formula	symmetry	case	theory	ionization potential (IP) [eV]
cubic BAs	F-43m	(110) surface, 15.2 Å film	HSE06@PBE	5.44
Hf₃Se₅Te	-	sheet	DFT (r2SCAN)	5.41